First-principles data

1. cadmium oxide CdO in P3m1: r²SCAN minimum optical phonon frequency ω_min at the Γ point (imaginary modes negative) 30.83 cm⁻¹
2. AgGaSn2 in P4/mmm: WC minimum optical phonon frequency ω_min at the Γ point (imaginary modes negative) 42.77 cm⁻¹
3. GaAl₂As₂Sb in I-4m2: PET-OMat-S (machine-learned potential) minimum optical phonon frequency ω_min at the Γ point (imaginary modes negative) 65.23 cm⁻¹, κ_l,avg (300 K) 26.44 W/(m·K), lattice thermal conductivity perpendicular to the c axis at 300 K 29.18 W/(m·K), isotopically pure lattice thermal conductivity κ_pure at 300 K, averaged over x, y and z 26.82 W/(m·K)
4. RbCdAsF₆ in P312: GGA-PBEsol minimum optical phonon frequency ω_min at the Γ point (imaginary modes negative) -46.05 cm⁻¹, mean clamped-ion dielectric constant 2.365, orientationally averaged refractive index in the long-wavelength limit 1.538, refractive index difference n_e − n_o -0.131